Simulation summary

Calculations on the gas-phase reaction AsH2(tBu) → AsH(tBu) + H with PBE0-D3(BJ) yield a R(As-H_LG) in the reactant, LG = leaving group of 1.522 Å, a total Wiberg-Mayer bond order to the leaving ligand of 0.98, a relaxed force constant of the breaking bond of 277 N/m, a QTAIM charge of the leaving ligand in the reactant of -0.28 e and a De (frozen fragment geometries) of 318 kJ mol⁻¹.